Simulation summary

compound  system  theory  remark  isotropic ²⁷Al hyperfine coupling a [MHz]  axial ²⁷Al hyperfine coupling b (A∥ = a + 2b) [MHz]
wurtzite aluminum nitride  Be–Ge defect pair (BeAl–GeAl), charge +1, spin 1/2, about C1 symmetry, nucleus: Al with 4 N at 1.86 to 1.90 Å, 1.89 Å from the atom with the most spin  PBEsol on HSE06 geometries  the isotropic part lacks core polarization  -21.4  0.77